Calculated properties

CsInO<sub>2</sub> (space group R-3m, rhombohedral) (carriers: electrons) was studied in a model fitted to full electron-phonon transport (PBEsol, on bands fitted to HSE06's), where its peak directionally averaged thermoelectric power factor for electrons, predicted by a model fit to full matrix elements equals 2.6 μW/(cm K²).